Computed values

monoclinic HfO2 [P21/c], Rh on Hf's site, net spin 3 μB at charge +2 and 2 μB at charge +1 by r²SCAN (remark: the same atoms are lower as another defect; the spin is unsure; one charge would lose its carrier to a band; such energies were too low in their lab check) → Eem for electron capture at q = +2 (vertical, if radiative) 4.17 eV
Σ13 (31-40) twin boundary in WC-type MoP by RPBE (remark: not checked against measurements) → ideal work of separation 3.09 J m⁻²